First-principles data

We ran DFT (r2SCAN) on FeNi5 (space group P6322, No. 182) and found that its calculated band gap is 0.0 eV. We ran DFT (r2SCAN) on Al2MnO4 (space group I-4, No. 82) and found that its volume is 13 Å³ per atom. We ran r2SCAN+U on Ca2Fe3O12Sb2 (space group C2/m, No. 12) and found that its energy of formation is -2.0 eV per atom. We ran an independent-particle absorption spectrum (r2SCAN+D4, shifted to HSE06's gap) on LiP2Se6Y (space group R3, No. 146) (gap: HSE06, wavelength: 589, thickness: 500) and found that its calculated height of the onset of absorption above the band gap is 0.11 eV, its spread of the onset of absorption between polarisations is 0.07 eV, its absorption coefficient at 589 nm is 0.00 per μm and its limiting solar efficiency of a film 500 nm thick is 7.7 %. We ran DFT (r2SCAN) on CaMn3Ni4O8 (space group R-3m, No. 166) and found that its density is 5.84 g/cm³, its energy above competing phases is 108 meV/atom and its cohesive energy is 5.00 eV/atom. When AsCoO4 (space group P3121, No. 152) is calculated with r2SCAN+U, the volume is 14 Å³ per atom. When PbFeGaO4 (space group C2) is calculated with r2SCAN+U, the energy of formation is -1.7 eV per atom. When MgO2Tl2 (space group P-3m1, No. 164) is calculated with r2SCAN+rVV10, the energy of formation is -1.5 eV per atom.